{"compound": "Ni5Al6", "space_group": "Immm", "method": "PET-OMat-S (machine-learned potential)", "remark": "without LO-TO splitting", "maximum zone-center phonon frequency (no LO-TO splitting) [1/cm]": 370}
{"compound": "MgCdBe2S4", "space_group": "P3m1", "method": "SevenNet-l3i5+D3(BJ) (machine-learned potential)", "remark": "without LO-TO splitting", "maximum zone-center phonon frequency (no LO-TO splitting) [1/cm]": 654}